DFT results

| compound | space group | system | theory | remark | result |
|---|---|---|---|---|---|
| GdSH | P63/mmc | - | MVS | - | hole mass (harmonic mean over directions) 0.198 m_e; largest spin moment on one atom 6.756 μB |
| SnSi3 | Cmcm | - | DFT (PBEsol) | - | calculated smallest direct gap 0.334 eV |
| C4O6 | P21/c | 8 GPa | HSE06+D3(BJ) | - | calculated smallest direct gap 5.219 eV |
| Au2AgZn | P4/mmm | 9 GPa | r2SCAN meta-GGA | without LO-TO splitting | highest zone-center phonon frequency 194 cm⁻¹ |